formula; case; theory; remark; reverse reaction barrier with respect to separately adsorbed products [eV]
step MoF5* + B* → MoF4* + BF* on Mo(110) with a preadsorbed B coverage of 23.2 nm⁻²; lateral cell area: 1.12 nm²; r²SCAN+rVV10//rev-vdW-DF2; "the same calculation in rev-vdW-DF2 missed its lab check on clean surfaces' barriers; an adsorbed state may be short-lived; a ligand has nearly left the adsorbed molecule; the barrier may be too high, as the path starts above the reactants' lowest state; only an estimate, as no saddle converged"; 2.93